Calculated properties

Hf2N2O (#139), neutral nitrogen interstitial, 25-atom cell
functional: r²SCAN
remark: doubtful
largest spin moment on one atom: 0.442 μB

Sn4SSe7 (#6)
functional: PET-OMAD-S+D3(BJ) (machine-learned potential)
shear modulus (Hill average): 20.74 GPa
Young's modulus (Hill average): 54.16 GPa
Poisson's ratio (Hill average): 0.305

BaSrTi2O6 (BST50) (#99), neutral oxygen vacancy (site 4 of 4), 30-atom cell
functional: GGA-PBE
remark: doubtful: the moment doesn't fit the electron count, so bands are partly filled on this k-mesh
net spin moment of the cell: 1.135 μB
largest spin moment on one atom: 0.137 μB

Ti2CSn MAX phase (P63/mmc)
functional: GGA-PBE
density of states within about 0.4 eV of the Fermi level: 0.490 states/eV per atom